{"compound": "KMnBiCl6", "space_group": "P312", "system": "spins ferromagnetic", "method": "DFT (r2SCAN)", "largest spin moment on one atom [μB]": 4.533}
{"compound": "CuGe₂O₅", "space_group": "P1̄", "method": "DFT (r2SCAN)", "largest spin moment on one atom [μB]": 0.684}